First-principles data

When a tantalum-for-aluminum substitution (Ta_Al) in corundum (alumina) (neutral, 2 unpaired electrons) is calculated with DFT-r2SCAN, the Ta–O distance to the 3 nearest O neighbors is 2.04 Å, the force constant k of the Ta–O stretch (3 nearest O atoms) is 11.2 eV/Å², the tantalum–oxygen separation for the 4th to 6th closest neighbouring oxygen atoms is 2.13 Å and the Ta–O stretching force constant for the 4th to 6th nearest O atoms is 9.4 eV/Å².